## (10-15) GB in Ru with O inserted in interstice 1
DFT-r2SCAN results
E_seg per defect: -2.30 eV
EGB: 0.786 J/m²
grain boundary excess volume: 0.441 angstrom
grain boundary specific resistivity: 0.846 fΩ m²

## a Σ11(113) grain boundary in Cu with C in hole 1 and C for its roomy atom, in a 2-fold cell
PET-MAD (a learned potential) results
E_seg per defect: -0.703 eV
EGB: -0.717 J/m²
grain boundary excess volume: 0.790 angstrom

## (10-11) grain boundary in ruthenium containing a monovacancy at its compressed site
DFT-r2SCAN results
E_seg per defect: -1.50 eV
EGB: 2.16 J/m²
grain boundary excess volume: 0.411 angstrom
grain boundary specific resistivity: 0.5855 fΩ m²

## a Σ19(116) grain boundary in Mo with S in hole 3
DFT-r2SCAN results
E_seg per defect: -3.08 eV
EGB: 0.534 J/m²
grain boundary excess volume: 0.612 angstrom
grain boundary specific resistivity: 1.173 fΩ m²

## a Σ19(331) grain boundary in Cu with S for its roomy atom
PET-MAD (a learned potential) results
E_seg per defect: -0.134 eV
EGB: 0.758 J/m²
grain boundary excess volume: 1.37 angstrom

## Σ17(530) grain boundary in Cu (structure 2) with O at interstitial site 1
PET-MAD (a learned potential) results
E_seg per defect: -0.957 eV
EGB: 0.864 J/m²
grain boundary excess volume: 0.573 angstrom

## a Σ11(113) grain boundary in Rh with P in hole 1 and H in hole 2
r2SCAN (our DFT code, on a learned potential's structure, coarse mesh) results
E_seg per defect: -0.49 eV
EGB: -0.809 J/m²

## Σ13(134) iridium grain boundary with chlorine replacing the host atom at the large-volume site
PET-MAD (a learned potential) results
E_seg per defect: -2.37 eV
EGB: 0.683 J/m²
grain boundary excess volume: 0.853 angstrom

## Σ5 twist (100) grain boundary in Cu with its roomy atom taken out and its tight atom taken out, in a 2-fold cell
PET-MAD (a learned potential) results
E_seg per defect: 0.0473 eV
EGB: 1.43 J/m²
grain boundary excess volume: 0.553 angstrom

## a (11-24) grain boundary in Ru with C in hole 1
PET-MAD (a learned potential) results
E_seg per defect: -1.29 eV
EGB: 1.05 J/m²
grain boundary excess volume: 0.443 angstrom

## a Σ5(210) grain boundary in Mo with C in hole 3 and S for its tight atom
DFT-r2SCAN results
E_seg per defect: -2.32 eV
EGB: -1.10 J/m²
grain boundary excess volume: 1.01 angstrom
grain boundary specific resistivity: 1.350 fΩ m²

## a Σ5(310) grain boundary in Mo with C in hole 2
PET-MAD (a learned potential) results
E_seg per defect: -2.15 eV
grain boundary excess volume: 0.369 angstrom

## a (10-12) grain boundary in Ru with S in hole 2 and its roomy atom taken out, in a 2-fold cell
LDA (VASP, on a learned potential's structure) results
E_seg per defect: -1.74 eV
EGB: 0.874 J/m²

## Ru (10-12) grain boundary with co-segregated S (interstitial position 1) and C (interstitial position 3)
PET-MAD (a learned potential) results
E_seg per defect: -0.651 eV
grain boundary excess volume: 1.01 angstrom

## Si-doped Cu Σ17(223) grain boundary (interstitial positions 1 and 2 both occupied)
DFT-r2SCAN results
E_seg per defect: -0.0566 eV
EGB: 0.651 J/m²
grain boundary excess volume: 1.02 angstrom
grain boundary specific resistivity: 0.3773 fΩ m²